With r2SCAN, we obtain for a nitrogen–oxygen defect pair (N_i–O_i) in Si (charge +1, Cs symmetry, local vibrational mode: the 5th highest of 6, mostly of atoms other than the defect's N and O) a harmonic frequency ω of 541 1/cm.

With RPBE at r²SCAN's lattice, we obtain for a silicon self-interstitial (Si_i) in alpha-quartz SiO2 in P3221, no. 154 (charge +2, C1 symmetry, local vibrational mode: the highest of 3 found about its light atoms, mostly of atoms other than the defect's Si, in a phonon gap) (remark: its lab check passed, but had no case like this; further local modes may be missing) a harmonic frequency ω of 980 1/cm.